{"compound": "amorphous In-Ga-Zn oxide (In:Ga:Zn = 3:1:2)", "system": "O atom (bonded to 2 In and 1 Zn at 1.91 to 2.06 Å), defect-free, quenched sample 6", "method": "LAK on r2SCAN geometries", "remark": "such values missed their lab check; a learned potential made the glass", "C_Q (e²qQ/h) of ¹⁷O [MHz]": 4.74}